Computed values

DFT-r2SCAN predicts that NaP3Zn4 (space group R-3m, no. 166) has a bulk modulus of 58 GPa. DFT-r2SCAN predicts that CaGaO6Te (space group P-31c, no. 163) has a bulk modulus of 107 GPa. r2SCAN+rVV10 predicts that C14H10Br2Cu2N4 (space group C2/c, no. 15) has a bulk modulus of 13 GPa. DFT-r2SCAN gives NZnZr2 (space group Cmcm, no. 63) a bulk modulus of 150 GPa.